| compound | system | method | remark | result |
|---|---|---|---|---|
| the reaction Rh(acac)3* → Rh(CH3C(O)CHC(CH2)O)(acac)2* + H* on Rh(111) precovered with 3.2 C2H5 per nm² | 1.57 nm² cell, acac: acetylacetonate | harmonic transition-state theory on RPBE//rev-vdW-DF2 | any barrier to entering the layer is left out; may be too fast, as any rise to the separated fragments isn't counted | log10 of the reactive sticking probability at 300 °C, assuming no blocking by the layer -46.8 |
| fluorite CaF₂ | Na(Ca), net spin 1 μB at charge 0 and 0 μB at charge -1 | HISS | - | offset ΔQ of the potential energy curve minima for charge states 0 and -1 4.29 amu^½ Å; ΔR_max between charge states 0 and -1 0.47 Å |